c-boron nitride, Co-for-B substitution (Co_{B}), net charge 0, S = 1 spin state, roughly Cs-symmetric
functional: r²SCAN on HSE06 geometries
sum of B atomic spin populations: 0.07 electrons
sum of Co atomic spin populations: 1.53 electrons
sum of N atomic spin populations: 0.40 electrons